First-principles data

Ba2BiO6Sc (Fm-3m) | r²SCAN+rVV10 | computed smallest valence-to-conduction band gap at the same k-point 2.504 eV
MgNi2ScY (I-4m2), on the lattice of MgYScPt2 | AM05 | density of states within about 0.2 eV of the Fermi energy 0.919 states/eV per atom
F6Li2NaZn (Fm-3m) | WC | average volume per atom 13 Å³/atom
Al5Cu (Pmmm) | DFT-LDA | density of states within about 0.2 eV of the Fermi energy 0.359 states/eV per atom